Computed values

Sr2ZnUS5 (Cmc21)
functional: r²SCAN shifted to the HSE06 gap
Δn at 589 nm: 0.410